Calculations on the aqueous-phase peroxyacetic acid oxidation of the Si-H bond in a Si(SiH₃)(SnH₃)(OH)-H cluster representing SiGeSn (3 further explicit waters, etchant at 1 mol/L, multistep oxidation) with r2SCAN-D4/SMD//B3LYP-D4 (remark: this method missed its lab check; the change with temperature is unreliable) yield a decadic logarithm of the Eyring–Polanyi rate per bond in s⁻¹ at 80 °C with etchant at 1 mol dm⁻³ of 2.2.
Calculations on BH₂N(C(CH₃)(NCH₃))(CH₃)* → Me-amd* + BH₂* on the Co(0001) surface (Me-amd: N,N'-dimethylacetamidinate) with harmonic transition-state theory on RPBE//rev-vdW-DF2 (remark: a lower, chelated state may have been missed) yield a lg(k_fwd/s⁻¹) at 200 °C of 5.2, a lg(k_fwd/s⁻¹) at 300 °C of 6.7 and a lg(k_fwd/s⁻¹) at 400 °C of 7.8.
Calculations on a nitrogen vacancy defect paired with boron incorporated on the gallium sublattice in wurtzite gallium nitride (P6₃mc, hexagonal) (charge +3, Cs symmetry, local vibrational mode: the highest of 9) with HSE06 at r2SCAN's lattice yield a harm. freq. of 972 cm⁻¹.
Calculations on a single Zn adatom on Si(100)-(2×1), with one OH and one H on each dimer, and every OH on the same side of the row with HSE06+D3(BJ)//r2SCAN+rVV10 (remark: the same calculation in r2SCAN+rVV10 missed its lab check on metal adatoms; the adatom is only metastable, as it can react with the surface; D3's coefficients switch near this geometry) yield an energy of adsorption from the free atom (negative for stable adsorption) of -0.398 eV.
Calculations on the reaction SiHCl3* → SiHCl2* + Cl* on Si-terminated IrSi(011) (axes b < a < c) precovered with 2.5 CH2CHCH2 per nm² (1.57 nm² cell) with r2SCAN+rVV10//rev-vdW-DF2 (remark: not checked against measurements) yield an energy change of the surface reaction, each species adsorbed on its own of -1.05 eV.
With RPBE//r2SCAN+rVV10, we obtain for the etch step *ZnF + HF(g) → *ZnF-F + H (on 1 O), where F is shared with Zn (HF splitting its H-F bond; once the site has reacted with 1 HF) on pristine (101̄0) facet of hexagonal wurtzite ZnO (1.34 nm² cell) (remark: not checked against measurements) an energy change on adsorption of the intact reactant (negative if bound) of -0.68 eV, a ΔE (separated reactants → product) of -0.66 eV and an E_product,min − E_reactants for the same dissociation, product bonding not necessarily as written of -0.79 eV.
Calculations on the reactant complex of the gas-phase abstraction Ta(CH3)3Cl2 + Br → Ta(CH2)(CH3)2Cl2 + HBr (doublet) with ωB97X-D3(BJ) yield an entropy with respect to the infinitely separated reactants (298 K, 1 bar) of -123.2 J/(mol K), a r_Ta–Br (extra reactant–reactant bond) of 2.88 Å, a Mayer bond order (MBO) of the additional Ta–Br bond linking the reactants of 0.37, a r_Cl–Br (extra reactant–reactant bond) of 2.68 Å, a Mayer bond order (MBO) of the additional Cl–Br bond linking the reactants of 0.41 and a net charge of the first reactant fragment from Hirshfeld population analysis of 0.00 e.
Calculations on a freestanding 3-nm-thick (010)-oriented thin film of NiSi (nickel monosilicide) (Pnma, orthorhombic) (18 atomic layers, with 3.5 N atoms/nm² adsorbed in an ordered layer on the top face, 300 K, current along [100], by projection on atomic spheres) with r²SCAN yield a proportion of conductance from surface states in the ballistic limit (weight within 5 Å of the surface exceeding 75%) of 0.0 %.
Calculations on the reaction CH2CHCO* → CHCHCO* + H* on Ni(111) with rev-vdW-DF2 (remark: this method missed its lab check) yield an E_TS − E_IS, with the adsorbed reactant as initial state of 0.45 eV.
With PBEsol + defect scattering theory, we obtain for a scandium vacancy defect paired with an interstitial oxygen atom in ScAl (Pm3̄m, cubic) (remark: not checked against measurements; may not be converged with the cell's size) a Δρ_0/c in the dilute limit of 23.4 μΩ cm per at.%.
With r²SCAN, we obtain for B trapped at a vacancy of Nb in NbAl3 (I4/mmm) (B next to 4 Al and 1 Nb) (remark: rough, from a coarse k-mesh) a relaxation volume of 2.7 Å^3.
Calculations on a short-circuited HfN(111)/ZrO₂(001)/HfN(111) capacitor with a polar Pca2_1 film and Hf-terminated electrodes (8 cation planes thick, rock-salt HfN strained to fit the film, abrupt single-domain model, polarization counted from cubic fluorite) with PBEsol on r2SCAN+rVV10 geometries (remark: the same calculation in HSE06 missed its lab check; a band edge is near the Fermi level in r2SCAN+rVV10, so carriers may spill into the film; electrons in the film probably pin an interface's barrier) yield an n-type SBH (polarization into the interface) of 0.16 eV.
Calculations on TaI₅* → TaI₄* + I* on the Al-terminated Al₃Ta(110) surface with 5.0 C₂H₅/nm² preadsorbed (1.4 nm² cell) with RPBE//rev-vdW-DF2 (remark: the layer rearranges into a higher form than its reference, and a lower one may exist; the reactant is unbound in this method, so this means little) yield an E_TS − E_IS, with the adsorbed reactant as initial state of 0.99 eV.
Calculations on the recoil ejection of Hf from the surface of hydroxylated monoclinic HfO₂(1̄11) surface carrying 2.3 terminal and 2.3 bridging OH per nm², modified by Cl substitution of OH at 3.1 per nm² (kick along the outward normal to the Hf atom, which has 5 Hf-O and 2 Hf-Cl bonds to the surface and lies 1.83 Å below the highest atom, 1.31 nm² cell at 0 K, one trajectory after a recoil of 20.13 eV, the departing fragment being the kicked atoms with any ligands that hung on them, less any that have broken away) with r2SCAN molecular dynamics yield a maximum backward pull on the departing fragment of 8.24 eV/Å and a Δz of the departing fragment at the maximum restoring force of 0.92 Å.
With PBEsol + harmonic transition-state theory on rescaled r2SCAN geometries and vibrations, we obtain for He migration by the interstitial mechanism in RuSi (Pm-3m) (remark: not checked against measurements; the barrier differs much at the rougher settings that chose the path; most of the impurity would be trapped at vacancies, so a measured diffusivity would be lower) a log₁₀ D (D in m²/s) at 100 °C of -12.7, a log₁₀ D (D in m²/s) at 400 °C of -9.9, a log₁₀ D (D in m²/s) at 800 °C of -8.6, an activation energy for diffusion from the Arrhenius slope at 400 °C of 0.47 eV and a log₁₀[D₀/(m² s⁻¹)] at 400 °C of -6.4.
With B3LYP-D4/C-PCM, we obtain for Ge-H oxidation of the Ge model cluster Ge(GeH₃)₃-H by ClO⁻(aq) (3 further explicit waters, etchant at 1 mol/L, one-step oxidation) (remark: this method missed its lab check; B3LYP-D4 and ωB97M-V disagree, so the saddle may be misplaced; only the oxidant's O transfer was searched, and its Cl transfer may be much faster; ωB97M-V's barriers for Ge and SiGe are far above those from measured etch rates) a ΔG at 25 °C from the lower to the upper of the two points defining the ωB97M-V barrier of 72.8 kJ/mol.
Calculations on the aqueous conversion of [Ru(NH3)4(H2O)2]⁴⁺ (octahedral, triplet) to [Ru(NH3)4(H2O)3]⁴⁺ (capped trigonal prismatic, singlet) (balanced by liquid water) with ωB97M-V/SMD//B3LYP-D4 with no outer waters (remark: not checked against measurements) yield a standard Gibbs free energy change at 25 °C of 10.1 kJ/mol.
With PBEsol, we obtain for Sn diffusion along the coincidence interface of Cu(111) with N-terminated TiN(111) (matched at 4:3 surface cells, rotated by 30°, TiN strained by -2.4% and -2.4%) (remark: the same calculation in r2SCAN missed its lab check; an idealized interface) a substitutional Sn energy relative to the most stable Sn site there of 0.00 eV and a substitutional tin–copper vacancy pair energy relative to the most stable tin state there of 0.06 eV.
Calculations on a single Au adatom on suspended graphene with a tetravacancy made by removing one C atom and its three neighbours, each of its 6 edge atoms terminated by one H with RPBE on r2SCAN+rVV10 geometries (remark: not checked against measurements; the highest hop lies on one face, not in the crossing) yield a through-sheet diffusion barrier from the deepest site of 1.45 eV.
Calculations on the reaction Ru(Me-amd)2(CO)2* → Ru(Me-amd)2(CO)* + CO* on Ru(10-15) precovered with 5.9 NH per nm² (1.69 nm² cell, Me-amd: N,N'-dimethylacetamidinate) with optB88-vdW//rev-vdW-DF2 (remark: the same calculation in rev-vdW-DF2 missed its lab check on clean surfaces' barriers; the layer rearranges into a higher form than its reference, and a lower one may exist; the search may have missed a lower arrangement of the layer) yield an E_TS − E_IS, with the adsorbed reactant as initial state of 0.35 eV and an E_TS(covered) − E_TS(clean), both relative to the gas phase of 2.57 eV.
With r2SCAN molecular dynamics, we obtain for a lattice O atom given an initial recoil energy in InGaZnO₄ (IGZO) (layered, Ga/Zn-ordered structure, axes b < a < c, bonded to 2 Ga and 2 Zn, 182-atom cell at 0 K, kicked along [0.54 1 0.46], 52° from pointing at a bonded neighbour, on a line that passes 1.1 Å from the In atom 4.6 Å ahead) (remark: not checked against measurements) an excess energy of the relaxed damaged cell over the undamaged cell following a recoil of 14.3 eV of 5.73 eV.
With PBEsol ΔSCF on r2SCAN+rVV10 geometries, we obtain for a C atom (in C9H24N3Zr; bonded to 3 H and N; one of 3 alike) of the adsorbed product of the step O-H* + Zr(NEtMe)4 → O-Zr(NEtMe)3* + HNEtMe on hydroxylated alpha-phase Al₂O₃ (0001) with 15.3 × 10¹⁴ bridging OH groups per cm² (coverage 0.73 per nm²) (remark: its lab check passed, but had no case like this; the product may have lower forms) a C 1s BE (vs. E_vac of the adsorbate-free surface, one-point calibration to experiment) of 289.33 eV.
Calculations on gold incorporated on the carbon sublattice in V₂AlC (vanadium aluminum carbide) (P6₃/mmc, hexagonal) with r²SCAN yield a μ(Au) of 0 Bohr magnetons, a relaxation volume of 23.9 Å^3, a minimum Au-V distance of 2.29 Å and a minimum Au-Al distance of 2.75 Å.
With RPBE//r2SCAN+rVV10, we obtain for the removal of one surface atom as Pd(g) on initially bare Pd(111), after adsorbing 11.4 Br per nm² (0.79 nm² cell) (remark: not checked against measurements; a rebuilt layer, which a real surface needn't reach; an upper bound; its electronic state is in doubt; r2SCAN+rVV10's magnetism here may be an artefact) an E_removal (easiest site found, any ligands from the surface) of 3.08 eV.
Calculations on gas-phase ligand exchange between YCl₃ and SiH₂Cl₂ to form YHCl₂ and SiHCl₃ with ωB97X-D3(BJ) yield a r(Y–Cl) of the reacting bond in the first reactant of 2.43 Å, a Mayer bond order in reactant 1 of the Y–Cl bond involved in the reaction of 1.02, a first reactant's Hirshfeld charge on yttrium of 0.87 e, a length of the reacting Si–H bond in the second reactant of 1.47 Å, a Mayer bond index for the Si-H bond that reacts in the second reactant of 0.94 and a Hirshfeld atomic charge q(Si) in the second reactant of 0.35 e.
With CCSD(T)//ωB97X-D3(BJ), we obtain for the reaction of HfI₄ with CH₃SH to form Hf(CH₃S)I₃ and HI in the gas phase (remark: the same calculation in ωB97M-V missed its lab check on transition metals' reaction enthalpies) an enthalpy change from reactants to products at 298 K of 46.4 kJ/mol.
With r2SCAN on HSE06 geometries, we obtain for niobium incorporated on the zirconium sublattice in monoclinic zirconium dioxide (charge -1, spin 1, about C1 symmetry, nucleus: O with 3 Zr at 2.15 to 2.22 Å and 1 Nb at 2.28 Å, 2.28 Å from the atom with the most spin) a quadrupolar coupling constant χ of oxygen-17 of 0.43 MHz and a spin density integrated over the atom's Voronoi cell of 0.046 electrons.
Calculations on an O atom (bonded to 1 In and 2 Ga; 3.17 Å from the defect) at interstitial H (charge -1; as a hydroxyl; nearest metals Zn at 2.2 Å, Ga at 2.2 Å, In at 2.7 Å, Zn at 2.8 Å and Ga at 3.1 Å) in amorphous indium gallium zinc oxide with an atomic ratio of In:Ga:Zn = 1:2:1 with r²SCAN (remark: not checked against measurements; a learned potential made the glass; metals trap two of the electrons, and in HSE06 such forms are almost never as stable as charge +1; without the cell's charged background, about 0.2 eV higher per unit of positive charge; with the core hole its sign may differ) yield an initial-state O 1s core-level shift (CLS) from the mean O binding energy in the defect-free film of -0.51 eV and an initial-state ΔBE(O 1s) vs. the same atom without the defect of 0.01 eV.
Calculations on one iridium atom on free-standing graphene with a six-atom hole (one ring) whose 6 rim atoms are replaced by oxygen with r2SCAN+rVV10 (remark: not checked against measurements; assumes that the spin changes freely; a lower state that displaces an atom of the sheet isn't counted) yield a through-sheet diffusion barrier from the deepest site of 1.65 eV.
Calculations on the reaction H(surface) + HCl(g) → Cl(surface) + H2(g) on Cl-exchanged Ge(100)-(2×1):H (one H per dimer atom) with 3.1 H per nm² converted to Cl (1.28 nm² cell) with r2SCAN+rVV10 (remark: this method missed its lab check on metals) yield a mean energy of reaction for building up this coverage from zero of -0.68 eV and an average reaction energy from 1.6 per nm² to this coverage of -0.66 eV.
Calculations on a surface Cu atom (bonded to 7 Cu, and to Si of the adsorbate; level with the adsorbate-free surface's top heavy atom) beside the adsorbed product of the step SiH4 → SiH3* + H* on clean Cu(110) surface (coverage 0.93 per nm²) with PBEsol ΔSCF on r2SCAN+rVV10 geometries (remark: its lab check passed, but had no case like this; the product may have lower forms) yield a BE(Cu 2p3/2) relative to the Fermi edge with single-line experimental calibration of 932.58 eV and a Cu 2p3/2 relative binding energy (substrate line set to zero) of -0.23 eV.
With BEEF-vdW on rev-vdW-DF2 geometries, we obtain for an ordered monolayer of the alcohol C18H38O (R-OH → RO* + ½ H2, R = octadecyl) on bare Rh(111) surface (5.36 molecules per nm², 1 per cell) (remark: this kind of calculation missed its lab check; such changes were mostly too negative) a work function difference (coated minus uncoated) of -1.46 eV.